La3CuSiSe7 (space group P6_3)
functional: r²SCAN
r2SCAN band gap before spin-orbit correction: 1.79 eV

Bi2AlS4I (space group C2/m)
functional: r²SCAN
r2SCAN band gap before spin-orbit correction: 1.88 eV

Hf3Pd4Bi2Sb2 (space group I-42m)
functional: r²SCAN
r2SCAN band gap before spin-orbit correction: 0.36 eV

Li2SrSbH (space group Cmcm)
functional: r²SCAN
r2SCAN band gap before spin-orbit correction: 1.45 eV